DFT results

NiMo2O7 [P-1] | an estimate of the branch point (r2SCAN+U+rVV10) (remark: by a rule for s and p bands) | charge neutrality level (CNL) measured from the top of the valence band: 1.12 eV